Relaxed structures from a DFT study of Cl on S's site at the Zn core of the 30° Shockley partial in ZnS (F-43m)

They can include metastable forms and reference structures, such as a clean host or a free molecule. Learned potentials proposed many of the starting structures, and made any amorphous part.

The defect in the dipole's cell (ClS287Zn288, charge +1), relaxed in r2SCAN:
576
Lattice="20.4859 -18.6917 0.9476 19.2474 18.6917 -1.1336 0 0 15.2456" pbc="T T T"
Zn 12.668 9.669 -0.46
Zn 25.901 9.772 -0.527
S 12.692 12.036 -0.462
S 25.899 12.076 -0.488
S 21.556 5.834 -0.361
Zn 17.107 6.578 -0.362
Zn 23.729 6.642 -0.422
S 17.102 8.922 -0.398
S 23.716 8.957 -0.44
Zn 19.303 9.707 -0.393
S 19.317 12.043 -0.377
Zn 14.913 12.786 -0.391
Zn 21.523 12.843 -0.404
Zn 21.608 3.509 -0.276
S 21.554 15.173 -0.34
Zn 17.191 15.925 -0.307
S 24.018 -0.406 -0.073
Zn 19.604 0.389 -0.088
Zn 26.138 0.435 -0.108
Zn 12.992 0.332 -0.022
S 22.003 -3.502 0.093
Zn 17.557 -2.722 0.091
Zn 24.192 -2.746 0.115
S 15.39 -3.512 0.167
S 28.74 -3.457 0.219
Zn 28.731 -5.852 0.308
S 13.266 -6.646 0.355
Zn 11.035 -2.724 0.388
Zn 30.977 -2.827 0.524
Zn 8.856 -5.83 0.553
S 8.841 -3.538 0.639
S 35.446 -3.549 0.62
Zn 4.521 -2.707 0.742
S 4.584 -0.375 0.849
S 31.146 -0.414 0.763
S 37.774 -0.418 0.754
Zn 35.615 0.363 0.778
Zn 2.427 0.408 0.913
Zn 9.14 0.31 0.965
S 35.755 2.703 0.957
Zn 31.387 3.647 0.961
Zn 4.84 3.515 1.094
S 9.327 2.677 1.222
S 31.461 5.895 1.197
Zn 29.223 0.611 1.311
Zn 7.124 6.588 1.255
S 29.262 2.858 1.37
S 11.562 5.762 1.417
Zn 27.01 6.701 1.353
S 27.014 8.995 1.369
Zn 24.813 12.873 1.429
Zn 11.574 3.372 1.466
S 24.854 5.858 1.482
Zn 13.765 6.542 1.496
Zn 20.43 6.609 1.542
S 13.777 8.905 1.453
S 20.415 8.939 1.512
Zn 15.985 9.676 1.504
Zn 22.607 9.74 1.471
S 16.01 12.028 1.516
S 22.613 12.062 1.495
Zn 18.223 12.81 1.533
S 16.119 2.71 1.609
S 22.735 2.717 1.64
Zn 18.299 3.488 1.636
Zn 24.875 3.547 1.559
S 18.243 5.823 1.551
S 18.265 15.152 1.595
Zn 20.483 15.957 1.575
S 20.73 -0.399 1.832
S 27.309 -0.396 1.834
Zn 16.311 0.377 1.82
Zn 22.887 0.394 1.816
S 14.167 -0.408 1.887
S 23.084 -15.946 2.025
Zn 18.743 -15.168 2.044
S 18.686 -3.503 2.005
S 25.352 -3.494 2.041
Zn 20.865 -2.729 1.986
S 18.765 -12.841 2.125
S 25.374 -12.829 2.118
Zn 20.983 -12.049 2.099
S 20.986 -9.715 2.119
Zn 23.195 -8.945 2.127
S 16.555 -6.611 2.146
S 23.183 -6.602 2.092
Zn 25.386 -5.853 2.13
Zn 18.743 -5.827 2.089
Zn 27.556 -2.771 2.089
Zn 14.259 -2.722 2.068
Zn 14.425 -12.019 2.187
S 14.393 -9.725 2.248
S 27.621 -9.737 2.194
Zn 16.59 -8.924 2.161
S 29.849 -6.613 2.232
Zn 29.837 -8.993 2.284
Zn 12.159 -5.859 2.268
S 12.125 -3.577 2.258
Zn 9.967 -8.92 2.392
S 9.956 -6.627 2.442
Zn 32.074 -5.9 2.386
S 32.111 -3.516 2.442
Zn 34.365 -2.796 2.528
S 5.582 -3.505 2.634
Zn 7.797 -2.69 2.564
S 7.836 -0.386 2.749
S 34.489 -0.415 2.689
Zn 32.315 0.184 2.689
Zn 38.886 0.389 2.669
S 1.317 -0.394 2.81
Zn 5.708 0.407 2.759
Zn 34.947 3.618 2.882
S 5.931 2.747 3.001
Cl 32.464 2.712 3.016
Zn 8.204 3.435 3.113
Zn 30.325 6.698 3.1
S 8.22 5.808 3.168
Zn 28.092 3.66 3.27
S 28.136 5.933 3.254
Zn 10.447 6.54 3.305
S 10.455 8.917 3.256
Zn 25.9 9.773 3.286
S 12.691 12.037 3.349
S 25.899 12.076 3.323
S 12.765 2.671 3.413
S 14.911 5.805 3.413
Zn 23.728 6.642 3.391
S 17.102 8.922 3.413
S 23.716 8.958 3.371
Zn 12.668 9.67 3.351
Zn 19.303 9.707 3.418
S 19.318 12.043 3.435
Zn 14.913 12.788 3.42
Zn 21.523 12.843 3.408
S 26.004 2.742 3.47
Zn 14.952 3.455 3.493
Zn 21.607 3.509 3.537
S 21.556 5.834 3.451
Zn 17.108 6.579 3.45
S 21.554 15.173 3.471
Zn 17.189 15.927 3.507
S 19.441 2.716 3.555
S 10.932 -0.536 3.694
S 17.444 -0.397 3.741
S 24.017 -0.406 3.74
Zn 19.604 0.389 3.724
Zn 26.137 0.436 3.712
Zn 12.992 0.332 3.79
Zn 22.007 -15.167 3.934
S 22.003 -3.501 3.904
Zn 17.557 -2.721 3.904
Zn 24.192 -2.746 3.929
S 19.777 -15.965 3.956
S 22.062 -12.83 4.003
Zn 24.285 -12.058 4.023
Zn 17.711 -12.025 4.038
S 24.301 -9.711 4.036
Zn 19.891 -8.932 4.026
S 19.861 -6.605 3.997
S 26.522 -6.597 4.047
Zn 22.057 -5.838 3.991
S 15.39 -3.511 3.978
S 28.744 -3.452 4.034
S 15.479 -12.818 4.104
S 17.685 -9.713 4.066
Zn 26.519 -8.963 4.092
Zn 15.44 -5.823 4.055
Zn 28.733 -5.848 4.122
Zn 13.289 -8.94 4.163
S 13.266 -6.646 4.167
Zn 11.035 -2.724 4.2
S 11.082 -9.705 4.284
Zn 8.856 -5.829 4.365
S 8.841 -3.537 4.45
S 35.444 -3.547 4.434
Zn 30.979 -2.816 4.354
Zn 4.521 -2.707 4.553
S 31.172 -0.397 4.621
S 37.77 -0.416 4.565
Zn 35.611 0.366 4.625
S 4.584 -0.375 4.66
Zn 2.427 0.408 4.724
Zn 9.14 0.31 4.776
S 35.738 2.704 4.802
Zn 4.84 3.515 4.905
S 9.327 2.677 5.033
S 31.451 5.935 4.994
Zn 29.233 0.614 5.13
Zn 7.123 6.588 5.066
S 29.222 2.863 5.165
Zn 31.352 3.7 5.155
S 11.562 5.762 5.227
Zn 27.01 6.702 5.178
S 27.014 8.996 5.182
Zn 24.814 12.873 5.241
Zn 11.575 3.372 5.277
S 24.854 5.857 5.295
Zn 13.766 6.542 5.307
S 13.777 8.905 5.264
S 20.416 8.938 5.323
Zn 15.985 9.676 5.316
Zn 22.607 9.74 5.283
S 16.009 12.027 5.326
S 22.614 12.062 5.306
Zn 18.222 12.81 5.344
S 16.119 2.71 5.42
Zn 18.299 3.488 5.448
Zn 24.876 3.547 5.373
S 18.243 5.823 5.363
Zn 20.43 6.609 5.355
S 18.264 15.152 5.406
Zn 20.482 15.956 5.387
S 22.735 2.717 5.451
S 20.73 -0.399 5.644
S 27.314 -0.394 5.645
Zn 16.311 0.377 5.632
Zn 22.887 0.394 5.63
S 14.167 -0.407 5.699
S 23.083 -15.946 5.836
S 18.686 -3.502 5.817
Zn 20.865 -2.729 5.799
Zn 18.733 -15.171 5.877
S 18.762 -12.843 5.938
S 25.374 -12.829 5.929
Zn 20.981 -12.05 5.912
S 20.986 -9.716 5.931
Zn 23.195 -8.945 5.939
S 23.183 -6.602 5.903
Zn 25.387 -5.852 5.942
Zn 18.744 -5.827 5.902
S 25.353 -3.493 5.853
Zn 27.557 -2.77 5.905
Zn 14.259 -2.722 5.88
Zn 14.431 -12.016 6.044
S 27.621 -9.738 6.006
Zn 16.591 -8.922 5.98
S 16.556 -6.61 5.959
S 29.848 -6.615 6.044
S 14.394 -9.721 6.06
Zn 29.837 -8.994 6.096
Zn 12.159 -5.858 6.08
S 12.125 -3.576 6.069
Zn 9.967 -8.92 6.205
Zn 32.073 -5.9 6.199
S 9.956 -6.626 6.253
S 32.11 -3.525 6.258
Zn 34.355 -2.789 6.345
S 5.582 -3.506 6.446
Zn 7.797 -2.69 6.376
S 34.484 -0.431 6.509
Zn 38.886 0.385 6.484
S 1.317 -0.395 6.621
S 7.836 -0.386 6.56
Zn 5.708 0.407 6.571
Zn 32.358 0.406 6.557
Zn 34.714 3.547 6.725
S 5.931 2.746 6.811
S 32.503 2.721 6.837
Zn 8.204 3.434 6.924
Zn 30.338 6.709 6.94
S 8.22 5.808 6.979
Zn 28.092 3.648 7.11
S 28.144 5.928 7.066
Zn 10.447 6.539 7.116
S 10.455 8.916 7.067
Zn 25.901 9.772 7.1
S 25.899 12.076 7.136
S 12.765 2.671 7.224
S 14.911 5.805 7.224
Zn 23.73 6.641 7.206
S 17.102 8.921 7.224
S 23.717 8.957 7.183
Zn 12.668 9.668 7.163
Zn 19.303 9.706 7.23
S 12.691 12.033 7.16
S 19.318 12.042 7.246
Zn 14.912 12.787 7.233
Zn 21.523 12.842 7.219
S 25.999 2.741 7.286
Zn 14.952 3.454 7.305
Zn 21.609 3.508 7.35
S 21.556 5.833 7.263
Zn 17.108 6.578 7.261
S 21.555 15.172 7.283
Zn 17.185 15.927 7.319
S 19.441 2.716 7.367
S 10.932 -0.536 7.506
Zn 19.604 0.389 7.536
Zn 26.143 0.435 7.529
S 17.445 -0.397 7.553
S 24.021 -0.406 7.551
Zn 12.992 0.332 7.601
Zn 22.008 -15.168 7.746
S 22.004 -3.502 7.716
Zn 17.557 -2.721 7.715
Zn 24.193 -2.746 7.741
S 19.782 -15.969 7.771
S 22.062 -12.83 7.814
Zn 24.284 -12.058 7.834
S 24.301 -9.711 7.848
Zn 19.887 -8.935 7.839
S 19.861 -6.607 7.809
Zn 22.057 -5.839 7.803
S 15.39 -3.511 7.79
S 28.747 -3.452 7.844
S 15.486 -12.84 7.926
Zn 17.699 -12.039 7.856
S 17.685 -9.721 7.878
Zn 26.519 -8.962 7.903
S 26.522 -6.598 7.859
Zn 15.441 -5.822 7.868
Zn 28.733 -5.846 7.933
Zn 13.292 -8.938 7.98
S 13.266 -6.644 7.979
Zn 11.035 -2.724 8.012
S 11.082 -9.696 8.099
Zn 8.857 -5.83 8.178
S 35.443 -3.551 8.245
Zn 30.983 -2.796 8.163
S 8.841 -3.538 8.261
Zn 4.521 -2.707 8.364
S 31.172 -0.407 8.424
S 37.773 -0.419 8.378
Zn 35.614 0.375 8.429
S 4.584 -0.375 8.471
Zn 2.427 0.408 8.536
Zn 9.14 0.309 8.588
S 35.751 2.706 8.604
Zn 4.84 3.514 8.716
S 9.327 2.677 8.844
Zn 31.467 3.607 8.768
S 31.451 5.896 8.809
Zn 29.246 0.623 8.94
Zn 7.124 6.587 8.877
S 29.257 2.868 8.978
S 11.561 5.761 9.039
Zn 27.017 6.697 8.989
S 27.015 8.993 8.994
Zn 11.574 3.371 9.088
S 24.857 5.857 9.107
Zn 13.765 6.54 9.118
S 13.777 8.903 9.075
S 20.416 8.938 9.135
Zn 15.985 9.675 9.127
Zn 22.608 9.739 9.095
S 16.01 12.025 9.138
S 22.614 12.061 9.118
Zn 24.814 12.872 9.053
S 16.12 2.71 9.232
Zn 24.877 3.545 9.191
S 18.243 5.823 9.174
Zn 20.431 6.608 9.167
Zn 18.222 12.809 9.155
S 18.264 15.15 9.217
Zn 20.482 15.956 9.198
S 22.735 2.717 9.265
Zn 18.3 3.487 9.26
Zn 16.311 0.378 9.443
Zn 22.889 0.393 9.44
S 14.167 -0.407 9.51
S 20.731 -0.399 9.455
S 27.323 -0.39 9.457
S 23.085 -15.946 9.647
S 18.686 -3.503 9.628
Zn 20.865 -2.73 9.61
Zn 18.72 -15.171 9.684
S 25.375 -12.83 9.74
Zn 20.98 -12.05 9.724
S 20.987 -9.716 9.743
S 23.184 -6.601 9.715
Zn 18.744 -5.828 9.713
S 25.354 -3.493 9.664
Zn 27.559 -2.764 9.712
Zn 14.259 -2.722 9.692
S 18.767 -12.843 9.751
Zn 14.414 -12.026 9.844
S 27.621 -9.739 9.817
Zn 16.589 -8.927 9.79
Zn 23.195 -8.945 9.75
S 16.556 -6.613 9.77
Zn 25.387 -5.851 9.753
S 14.394 -9.727 9.873
Zn 29.837 -8.994 9.907
S 29.848 -6.616 9.855
Zn 12.159 -5.858 9.893
S 12.125 -3.576 9.881
Zn 9.968 -8.92 10.024
Zn 32.073 -5.899 10.009
S 9.956 -6.626 10.067
S 32.111 -3.528 10.066
Zn 34.355 -2.786 10.153
Zn 7.797 -2.691 10.188
S 5.582 -3.506 10.257
S 34.481 -0.432 10.315
Zn 38.887 0.387 10.292
S 1.319 -0.395 10.433
S 7.836 -0.387 10.372
Zn 5.708 0.406 10.382
Zn 32.354 0.415 10.35
Zn 34.707 3.527 10.519
S 5.932 2.746 10.622
S 32.492 2.725 10.635
Zn 8.205 3.434 10.735
Zn 30.349 6.686 10.734
S 8.22 5.807 10.791
Zn 28.115 3.641 10.9
S 28.148 5.923 10.879
Zn 10.447 6.539 10.928
S 10.455 8.915 10.878
Zn 25.903 9.77 10.911
S 25.899 12.074 10.947
S 12.765 2.671 11.036
S 14.91 5.805 11.036
Zn 23.732 6.64 11.016
S 17.102 8.921 11.036
S 23.718 8.956 10.995
Zn 12.668 9.667 10.973
Zn 19.303 9.706 11.041
S 12.692 12.031 10.97
Zn 14.913 12.786 11.042
Zn 21.523 12.842 11.03
S 26.011 2.743 11.097
Zn 14.952 3.454 11.116
S 21.558 5.833 11.074
Zn 17.107 6.578 11.073
S 19.318 12.042 11.057
S 21.555 15.172 11.094
Zn 17.186 15.927 11.128
S 19.442 2.716 11.179
Zn 21.609 3.508 11.161
S 10.932 -0.536 11.317
Zn 19.604 0.389 11.346
Zn 26.144 0.437 11.333
S 17.445 -0.397 11.364
S 24.022 -0.405 11.362
Zn 12.992 0.332 11.413
S 22.004 -3.502 11.527
Zn 17.557 -2.722 11.526
S 19.784 -15.968 11.578
Zn 22.007 -15.168 11.556
S 22.065 -12.83 11.625
Zn 24.286 -12.058 11.645
Zn 19.885 -8.938 11.649
S 19.861 -6.608 11.62
Zn 22.056 -5.84 11.613
S 15.39 -3.512 11.601
Zn 24.193 -2.745 11.55
S 15.484 -12.85 11.729
Zn 17.691 -12.045 11.662
S 17.684 -9.724 11.689
S 24.302 -9.711 11.659
Zn 26.519 -8.962 11.714
S 26.523 -6.598 11.67
Zn 15.44 -5.824 11.678
Zn 28.733 -5.846 11.743
S 28.747 -3.452 11.654
Zn 13.289 -8.942 11.787
S 13.266 -6.647 11.79
Zn 11.035 -2.724 11.823
S 11.084 -9.711 11.91
Zn 8.856 -5.83 11.991
Zn 30.984 -2.799 11.966
S 35.444 -3.552 12.054
S 8.841 -3.538 12.074
Zn 4.521 -2.707 12.176
S 31.168 -0.408 12.227
S 37.773 -0.419 12.188
Zn 35.613 0.374 12.225
S 4.584 -0.375 12.283
Zn 2.428 0.407 12.347
Zn 9.14 0.309 12.399
S 35.753 2.705 12.412
Zn 4.842 3.515 12.527
Zn 31.469 3.602 12.542
S 31.453 5.891 12.624
Zn 29.243 0.621 12.747
S 9.326 2.677 12.656
Zn 7.124 6.587 12.689
S 29.261 2.867 12.794
Zn 27.021 6.693 12.795
S 27.017 8.99 12.806
Zn 11.574 3.372 12.9
S 11.561 5.762 12.851
S 24.859 5.857 12.919
Zn 13.765 6.541 12.93
S 13.777 8.904 12.888
S 20.415 8.938 12.946
Zn 15.985 9.675 12.939
Zn 22.607 9.739 12.905
S 16.01 12.026 12.95
S 22.613 12.062 12.929
Zn 24.814 12.873 12.863
S 16.119 2.71 13.043
Zn 24.883 3.545 12.996
S 18.243 5.823 12.985
Zn 20.43 6.608 12.976
Zn 18.222 12.809 12.966
S 18.265 15.151 13.027
Zn 20.483 15.956 13.008
S 22.739 2.718 13.076
Zn 18.299 3.487 13.07
Zn 22.888 0.394 13.249
S 14.167 -0.408 13.322
S 20.731 -0.399 13.266
S 27.321 -0.391 13.268
Zn 16.311 0.377 13.254
S 18.686 -3.503 13.439
Zn 20.865 -2.729 13.42
S 23.087 -15.947 13.457
Zn 18.721 -15.171 13.487
Zn 20.98 -12.05 13.533
S 23.183 -6.601 13.526
Zn 18.743 -5.828 13.523
S 25.353 -3.493 13.475
Zn 27.557 -2.765 13.518
Zn 14.259 -2.723 13.503
S 18.767 -12.843 13.559
S 25.375 -12.83 13.552
Zn 14.414 -12.028 13.637
S 20.987 -9.716 13.554
S 27.621 -9.739 13.628
Zn 16.589 -8.927 13.597
Zn 23.195 -8.945 13.561
S 16.556 -6.613 13.581
Zn 25.387 -5.851 13.563
S 14.394 -9.728 13.682
Zn 29.837 -8.995 13.718
S 29.848 -6.617 13.666
Zn 12.159 -5.859 13.702
S 12.125 -3.577 13.692
Zn 9.97 -8.926 13.828
Zn 32.074 -5.904 13.817
S 9.957 -6.63 13.878
S 32.113 -3.531 13.872
Zn 34.357 -2.792 13.96
Zn 7.797 -2.69 13.999
S 5.582 -3.505 14.069
S 34.482 -0.433 14.121
Zn 32.355 0.401 14.131
Zn 38.888 0.386 14.099
S 1.319 -0.395 14.245
S 7.836 -0.386 14.183
Zn 5.708 0.407 14.193
Zn 34.716 3.544 14.308
S 5.931 2.747 14.435
S 32.504 2.716 14.435
Zn 8.204 3.435 14.547
Zn 30.349 6.691 14.536
S 8.22 5.808 14.603
Zn 28.108 3.64 14.701
S 28.151 5.922 14.693
Zn 10.447 6.54 14.739
S 10.455 8.917 14.69
S 12.765 2.671 14.847
S 14.91 5.805 14.847
S 26.011 2.742 14.911
Zn 14.952 3.454 14.927
S 19.441 2.716 14.989
S 10.932 -0.536 15.129
S 17.445 -0.397 15.175
S 19.787 -15.969 15.383
Zn 22.012 -15.167 15.365
S 22.063 -12.83 15.436
S 19.861 -6.607 15.432
Zn 22.056 -5.839 15.424
S 15.487 -12.842 15.533
Zn 24.285 -12.058 15.456
Zn 17.699 -12.04 15.468
S 17.685 -9.721 15.499
S 24.301 -9.711 15.47
Zn 26.519 -8.964 15.525
Zn 19.887 -8.936 15.459
S 26.52 -6.599 15.481
Zn 15.44 -5.824 15.488
Zn 13.29 -8.941 15.594
S 11.085 -9.71 15.722
